Simulation summary

We ran DFT (r2SCAN) on orthorhombic Rh<sub>3</sub>Ga<sub>16</sub> (space group Ccce, #68) and found that its d<sub>NN</sub>(Rh–Ga) is 2.40 Å and its nearest-neighbour Ga–Ga distance is 2.58 Å.

When monoclinic K<sub>3</sub>BaPu<sub>2</sub>O<sub>9</sub> (space group Cm, #8) is calculated with DFT (r2SCAN), the d<sub>NN</sub>(Pu–O) is 1.91 Å, the d<sub>NN</sub>(Ba–O) is 2.52 Å and the d<sub>NN</sub>(K–O) is 2.73 Å.

When monoclinic Mn<sub>6</sub>Ga<sub>5</sub> (space group C2/m, #12) is calculated with DFT (r2SCAN), the nearest-neighbour Ga–Ga distance is 2.59 Å and the d<sub>NN</sub>(Mn–Ga) is 2.59 Å.

When NaNi2NpO6 (space group R3) is calculated with r2SCAN+U, the d<sub>NN</sub>(Ni–O) is 2.01 Å, the d<sub>NN</sub>(Np–O) is 2.01 Å and the d<sub>NN</sub>(Na–O) is 2.24 Å.

We ran r2SCAN+U on CsIn2MoF8 (space group P-1) and found that its d<sub>NN</sub>(In–F) is 1.98 Å, its d<sub>NN</sub>(Mo–F) is 2.06 Å and its d<sub>NN</sub>(Cs–F) is 3.13 Å.

When 1T-titanium disulfide (space group P-3m1, #164) is calculated with r2SCAN+rVV10, the d<sub>NN</sub>(Ti–S) is 2.42 Å.

When orthorhombic CaMgAuIn (space group Amm2, #38) is calculated with DFT (r2SCAN), the d<sub>NN</sub>(Mg–Au) is 2.75 Å, the d<sub>NN</sub>(Au–In) is 2.86 Å and the d<sub>NN</sub>(Ca–Au) is 2.97 Å.

When Ca2CuRhN2 (space group Pmmm) is calculated with DFT (r2SCAN), the d<sub>NN</sub>(Cu–N) is 1.84 Å, the d<sub>NN</sub>(Rh–N) is 1.85 Å and the d<sub>NN</sub>(Ca–N) is 2.52 Å.

When rhombohedral NaLi<sub>2</sub>AsI<sub>6</sub> (space group R3, #146) is calculated with r2SCAN+rVV10, the d<sub>NN</sub>(As–I) is 2.84 Å, the d<sub>NN</sub>(Li–I) is 2.92 Å and the d<sub>NN</sub>(Na–I) is 3.10 Å.

When orthorhombic ordered Cs<sub>0.25</sub>Rb<sub>0.5</sub>Li<sub>0.25</sub>Br (space group Cmcm, #63) is calculated with r2SCAN+rVV10, the d<sub>NN</sub>(Li–Br) is 2.49 Å, the d<sub>NN</sub>(Rb–Br) is 3.29 Å and the d<sub>NN</sub>(Cs–Br) is 3.68 Å.

We ran DFT (r2SCAN) on triclinic Cu<sub>2</sub>Au<sub>13</sub> (space group P-1, #2) and found that its d<sub>NN</sub>(Cu–Au) is 2.79 Å and its nearest-neighbour Au–Au distance is 2.81 Å.

When cubic La<sub>4</sub>Rh<sub>6</sub>O<sub>19</sub> (space group I23, #197) is calculated with DFT (r2SCAN), the d<sub>NN</sub>(Rh–O) is 1.95 Å and the d<sub>NN</sub>(La–O) is 2.50 Å.

We ran r2SCAN+rVV10 on monoclinic GdSc<sub>2</sub>Se<sub>4</sub> (space group P2/m, #10) and found that its d<sub>NN</sub>(Sc–Se) is 2.67 Å and its d<sub>NN</sub>(Gd–Se) is 2.83 Å.

We ran DFT (r2SCAN) on cubic ZrCu<sub>4</sub>Al (space group F-43m, #216) and found that its nearest-neighbour Cu–Cu distance is 2.44 Å, its d<sub>NN</sub>(Cu–Al) is 2.87 Å and its d<sub>NN</sub>(Zr–Cu) is 2.87 Å.

When tetragonal YZrSn (space group P4/nmm, #129) is calculated with DFT (r2SCAN), the d<sub>NN</sub>(Zr–Sn) is 3.10 Å, the nearest-neighbour Zr–Zr distance is 3.10 Å and the d<sub>NN</sub>(Y–Sn) is 3.15 Å.

When CoP2 (space group P21/c) is calculated with DFT (r2SCAN), the d<sub>NN</sub>(Co–P) is 2.19 Å and the nearest-neighbour P–P distance is 2.22 Å.

When triclinic C<sub>12</sub>H<sub>12</sub>Cl<sub>3</sub>FN<sub>4</sub>O<sub>3</sub>S (space group P1, #1) is calculated with r2SCAN+rVV10, the d<sub>NN</sub>(H–N) is 1.01 Å, the d<sub>NN</sub>(C–H) is 1.08 Å, the d<sub>NN</sub>(C–N) is 1.32 Å, the nearest-neighbour C–C distance is 1.37 Å, the d<sub>NN</sub>(C–F) is 1.38 Å and the d<sub>NN</sub>(O–S) is 1.46 Å.

When monoclinic Cs<sub>4</sub>Bi<sub>2</sub>O<sub>5</sub> (space group Cm, #8) is calculated with r2SCAN+rVV10, the d<sub>NN</sub>(Bi–O) is 2.02 Å and the d<sub>NN</sub>(Cs–O) is 2.90 Å.

We ran DFT (r2SCAN) on Sr2ScIr4Ge3 (space group P-4m2) and found that its d<sub>NN</sub>(Ir–Ge) is 2.49 Å, its d<sub>NN</sub>(Sc–Ir) is 2.62 Å and its d<sub>NN</sub>(Sr–Ge) is 3.24 Å.

When Mg2Ir3Al9 (space group Cmcm) is calculated with DFT (r2SCAN), the d<sub>NN</sub>(Ir–Al) is 2.50 Å and the d<sub>NN</sub>(Mg–Al) is 2.98 Å.

We ran DFT (r2SCAN) on cubic YScPdPt (space group F-43m, #216) and found that its d<sub>NN</sub>(Sc–Pd) is 2.94 Å, its d<sub>NN</sub>(Y–Pd) is 2.94 Å and its d<sub>NN</sub>(Y–Pt) is 2.94 Å.

When monoclinic Hf<sub>2</sub>Ta<sub>4</sub>C<sub>3</sub>As<sub>3</sub> (space group C2/c, #15) is calculated with DFT (r2SCAN), the d<sub>NN</sub>(Ta–C) is 2.23 Å, the d<sub>NN</sub>(Hf–C) is 2.29 Å and the d<sub>NN</sub>(Hf–As) is 2.67 Å.

We ran DFT (r2SCAN) on tetragonal PdPtAu<sub>6</sub> (space group P4/mmm, #123) and found that its nearest-neighbour Au–Au distance is 2.87 Å, its d<sub>NN</sub>(Pd–Au) is 2.87 Å and its d<sub>NN</sub>(Pt–Au) is 2.88 Å.

When trigonal La<sub>2</sub>Au<sub>6</sub>Sn (space group P-3m1, #164) is calculated with DFT (r2SCAN), the d<sub>NN</sub>(Au–Sn) is 2.79 Å and the d<sub>NN</sub>(La–Au) is 3.23 Å.

We ran DFT (r2SCAN) on orthorhombic La<sub>2</sub>CuAl (space group Imm2, #44) and found that its d<sub>NN</sub>(Cu–Al) is 2.47 Å, its d<sub>NN</sub>(La–Cu) is 3.18 Å and its d<sub>NN</sub>(La–Al) is 3.27 Å.

When Sr2Ca2Co3FeO12 (space group Pm) is calculated with r2SCAN+U, the d<sub>NN</sub>(Co–O) is 1.77 Å, the d<sub>NN</sub>(Fe–O) is 1.86 Å, the d<sub>NN</sub>(Ca–O) is 2.34 Å and the d<sub>NN</sub>(Sr–O) is 2.52 Å.

We ran r2SCAN+U on orthorhombic MnAmO<sub>3</sub> (space group Pnma, #62) and found that its d<sub>NN</sub>(Mn–O) is 1.92 Å and its d<sub>NN</sub>(Am–O) is 2.34 Å.

When tetragonal Ni<sub>15</sub>AlGe<sub>4</sub> (space group P4/mmm, #123) is calculated with DFT (r2SCAN), the d<sub>NN</sub>(Ni–Ge) is 2.49 Å, the nearest-neighbour Ni–Ni distance is 2.49 Å and the d<sub>NN</sub>(Ni–Al) is 2.50 Å.

We ran DFT (r2SCAN) on tetragonal CrRh<sub>5</sub>P (space group P4/mmm, #123) and found that its d<sub>NN</sub>(Rh–P) is 2.37 Å, its d<sub>NN</sub>(Cr–Rh) is 2.68 Å and its nearest-neighbour Rh–Rh distance is 2.68 Å.

When hexagonal ScCoSb (space group P6<sub>3</sub>mc, #186) is calculated with DFT (r2SCAN), the d<sub>NN</sub>(Co–Sb) is 2.58 Å and the d<sub>NN</sub>(Sc–Co) is 2.74 Å.

We ran r2SCAN+U on monoclinic Na<sub>2</sub>CoTeO<sub>6</sub> (space group Cc, #9) and found that its d<sub>NN</sub>(Co–O) is 1.84 Å, its d<sub>NN</sub>(Te–O) is 1.93 Å and its d<sub>NN</sub>(Na–O) is 2.28 Å.

We ran DFT (r2SCAN) on trigonal ordered CaCu<sub>2</sub>Ge<sub>0.5</sub>Si<sub>0.5</sub> (space group P-3m1, #164) and found that its d<sub>NN</sub>(Cu–Si) is 2.41 Å, its d<sub>NN</sub>(Cu–Ge) is 2.42 Å and its d<sub>NN</sub>(Ca–Cu) is 2.89 Å.